Simulation summary

compound, symmetry, functional, energy of formation [eV/atom], experiment
LaYTe3, R3m, rev-vdW-DF2, -1.42, -
Ca5Ti3F16, R-3m, r2SCAN, -3.85, -
Ba2PbHfO6, R-3, HSE06, -2.57, -
Y6Se11, Pm, r2SCAN, -1.91, -
K2Ag2TiS4, C222, r²SCAN+rVV10, -1.13, -
vacancy-ordered double perovskite cesium tin(IV) bromide, -, r²SCAN+rVV10, -1.46, -
SrLa3Fe4O12, Pm, r²SCAN+U, -2.69, -
Ba2BiTe, C2/m, r²SCAN+rVV10, -1.56, -
Ba5O2S3, I4/mmm, r²SCAN+rVV10, -2.42, -
ZrSiSb, P4/nmm, PBE, -0.60, -
Li3VTe2O9, P-1, r²SCAN+U, -1.80, -
W4CrGaB2, I4/mcm, r2SCAN, -0.19, -
RbSrRuO4, P4/nmm, r2SCAN, -1.92, -
TlMn2OF7, Imm2, r²SCAN+U, -2.35, -
arsenic(III) oxide, R3c, HSE06+D3, -1.14, "As4O6 (monoclinic, P21/c): formation enthalpy -312.8 kcal/mol (298 K)"
Ba3Y2Mn4O11, I4/mmm, r2SCAN, -2.82, -